formula; space group; case; theory; result
dolomite-type SrSn(BO3)2; -; (10-14) slab, slab: large; learned potential, on a structure that it relaxed and DFT didn't; adsorption energy of CO by a learned potential, on a structure that it relaxed and DFT didn't -0.41 eV
LiSc3O4; Pm-3m; -; r²SCAN; calculated band gap 0.0 eV
PbSb2O6; P-31m; -; the study of doping limits (r²SCAN, against HSE06's band edges); "n-type doping limit below the conduction-band bottom -0.29 eV; p-type doping limit above the valence-band top 0.10 eV"
Cs2NiO2; I4/mmm; neutral point defect V_{Ni}, nickel-rich environment; r²SCAN+U; formation energy 2.2 eV